DFT results

When Rb₂Mg₂AsSb [No. 99] is calculated with r2SCAN meta-GGA, the me* is 0.18 m_e.
We ran HLE17 on potassium indium double tungstate [No. 164] (remark: doubtful) and found that its me* is 3.29 m_e.
When Na8Se3S [Pm-3m] is calculated with TPSS, the me* is 0.26 m_e.
We ran DFT-LDA on CaAgSCl [R-3m] and found that its me* is 0.39 m_e.
When NaMg₂Cd₂P₃ (sodium magnesium cadmium phosphide) [No. 166] is calculated with DFT-LDA (remark: doubtful), the me* is 0.32 m_e.
When SrAuH3 [R3m] is calculated with DFT (PBEsol), the me* is 0.26 m_e.
We ran r²SCAN+D3(BJ)-ATM on Ba₄N₂HI [No. 166] and found that its me* is 0.74 m_e.
We ran r2SCAN meta-GGA on LiAgTa₂S₆ (lithium silver tantalum sulfide) [No. 146] and found that its me* is 0.52 m_e.
We ran r²SCAN+D3(BJ) on YFI₂ [No. 194] and found that its me* is 0.75 m_e.
We ran AM05 on half-Heusler TiCoAs and found that its me* is 2.73 m_e.
When Hf₂ThO₃I₆ [No. 8] is calculated with r²SCAN+D3(BJ), the me* is 0.53 m_e.
We ran AM05 on Ca₆Bi₃IBr₂ [No. 12] and found that its me* is 0.18 m_e.